First-principles data

Q: What does r²SCAN give for EuRh2Si2 (space group I4/mmm, tetragonal)?
A: The modulus of rigidity (G) is 86.2 GPa and the Young's modulus (Y) is 209 GPa.